DFT results

r2SCAN+rVV10 run on bilayer of SnSSe (S-Sn-Se from the bottom) on SnSSe (Se-Sn-S from the bottom) in AcB BcA stacking, sites labeled bottom to top, uppercase for anions and lowercase for cations (remark: not checked against measurements) finished: energy relative to AcB CaB stacking = 82.72 meV per unit cell, interlayer spacing between the facing atomic planes = 3.798 Å